## KTl2Li3I3Br3 (space group Cm)
HSEsol results
remark: doubtful: it includes the strain energy of another functional's geometry
energy of mixing ΔE_mix (reference states: TlLiIBr and KLiIBr, both in space group R3m): -0.846 meV/atom